At the r2SCAN+rVV10 level, ZnGaPS (#160) shows a volume of 19.8 Å³/atom.
According to r2SCAN, B2 iron monosilicide has a volume of 10.1 Å³/atom.
At the HSE06 level, PtCrO₄ (#109) shows a volume of 10.0 Å³/atom.
At the r2SCAN+rVV10 level, Rb2NaAlO3 (P-1) shows a volume of 16.9 Å³/atom.